When tetragonal Nb4N5 in I4/m is calculated with PBEsol+DMFT, the largest lasting moment of a d shell in the paramagnet is 0.043 μB, the largest instantaneous moment of a d shell is 1.551 μB and the mass enhancement of the quasiparticles is 1.069. We ran PBEsol+DMFT on tetragonal Al2Co3V in P4/mmm and found that its largest lasting moment of a d shell in the paramagnet is 0.450 μB, its largest instantaneous moment of a d shell is 1.887 μB and its mass enhancement of the quasiparticles is 1.644. When cubic Ni7Ge in Fm-3m (+3.6% biaxial strain in the (001) plane) is calculated with PBEsol+DMFT, the largest lasting moment of a d shell in the paramagnet is 0.309 μB, the largest instantaneous moment of a d shell is 1.045 μB and the mass enhancement of the quasiparticles is 2.045. We ran PBEsol+DMFT on tetragonal Pt2Ti2GeSi in P-4m2 and found that its largest lasting moment of a d shell in the paramagnet is 0.042 μB and its largest instantaneous moment of a d shell is 1.579 μB. When rhombohedral Pd3InCdSi in R3m is calculated with PBEsol+DMFT, the largest lasting moment of a d shell in the paramagnet is 0.017 μB, the largest instantaneous moment of a d shell is 0.659 μB and the mass enhancement of the quasiparticles is 1.014. We ran PBEsol+DMFT on tetragonal NbTiPb2O6 in P4/mmm (+2% biaxial strain in the (001) plane, other dimensions held) and found that its largest lasting moment of a d shell in the paramagnet is 0.170 μB, its largest instantaneous moment of a d shell is 1.451 μB and its mass enhancement of the quasiparticles is 1.258. When CuAl2-type iron hemiboride is calculated with PBEsol+DMFT, the largest lasting moment of a d shell in the paramagnet is 1.053 μB, the largest instantaneous moment of a d shell is 2.019 μB and the mass enhancement of the quasiparticles is 2.420. When tetragonal Ni4Pt in I4/m is calculated with PBEsol+DMFT, the largest lasting moment of a d shell in the paramagnet is 0.328 μB, the largest instantaneous moment of a d shell is 1.052 μB and the mass enhancement of the quasiparticles is 2.060. When ZrNb2C2 in R-3m (on the lattice of TaNb2C2) is calculated with PBEsol+DMFT, the largest lasting moment of a d shell in the paramagnet is 0.000 μB, the largest instantaneous moment of a d shell is 1.662 μB and the mass enhancement of the quasiparticles is 1.051. We ran PBEsol+DMFT on Rb2KPdCl4F2 in C2/m and found that its largest lasting moment of a d shell in the paramagnet is 0.769 μB and its largest instantaneous moment of a d shell is 1.201 μB. We ran PBEsol+DMFT on tetragonal Pb2Ru in I4/mcm and found that its largest lasting moment of a d shell in the paramagnet is 0.210 μB, its largest instantaneous moment of a d shell is 1.502 μB and its mass enhancement of the quasiparticles is 1.217. When rhombohedral Sn6AuNi5 in R-3 (-2.25% biaxial strain in the (0001) plane) is calculated with PBEsol+DMFT, the largest lasting moment of a d shell in the paramagnet is 0.066 μB, the largest instantaneous moment of a d shell is 0.965 μB and the mass enhancement of the quasiparticles is 1.205. We ran PBEsol+DMFT on L12 Pt3Fe (remark: not the ground state) and found that its largest lasting moment of a d shell in the paramagnet is 2.924 μB and its largest instantaneous moment of a d shell is 3.060 μB. We ran PBEsol+DMFT on trigonal IrRuSrSe6 in P312 and found that its largest lasting moment of a d shell in the paramagnet is 0.092 μB, its largest instantaneous moment of a d shell is 1.376 μB and its mass enhancement of the quasiparticles is 1.050. We ran PBEsol+DMFT on delafossite CoPdO2 (at 7.5 GPa) and found that its largest lasting moment of a d shell in the paramagnet is 0.071 μB, its largest instantaneous moment of a d shell is 1.026 μB and its mass enhancement of the quasiparticles is 1.208. When cubic PtZnTiMg in F-43m is calculated with PBEsol+DMFT, the largest lasting moment of a d shell in the paramagnet is 0.139 μB, the largest instantaneous moment of a d shell is 1.711 μB and the mass enhancement of the quasiparticles is 1.170.